r²SCAN+rVV10 gives Cs6Ga12Ge13Si4Sb5 in #216 a net magnetic moment of 0.00 μB per atom. hybrid DFT (HSE06) gives Mg3ZnInSbTe4 in #8 a net magnetic moment of 0.00 μB per atom. DFT (r2SCAN) gives Pt2CuB in #63 a net magnetic moment of 0.00 μB per atom. r²SCAN+rVV10 predicts that Al2(TeO3)3 in #176 has a net magnetic moment of 0.00 μB per atom. DFT (r2SCAN) predicts that K2Pt4H in #160 has a net magnetic moment of 0.00 μB per atom. DFT (r2SCAN) gives Zr8Ge8Sb2AsTe5 in #1 a net magnetic moment of 0.00 μB per atom. DFT (r2SCAN) gives HfTaSiBO8 in #119 a net magnetic moment of 0.00 μB per atom. hybrid DFT (HSE06) gives lithium iron dioxide in #12 a net magnetic moment of 1.25 μB per atom. DFT (r2SCAN) predicts that CaFe4B4 in #86 has a net magnetic moment of 0.00 μB per atom. DFT (r2SCAN) gives Ag3ZnIn in #2 a net magnetic moment of 0.00 μB per atom. optB86b-vdW predicts that In5O5(OH)Cl4 in Cmc21 has a net magnetic moment of 0.00 μB per atom. HSEsol gives Ag7BeZnIn23As16Se16 in #1 a net magnetic moment of 0.00 μB per atom.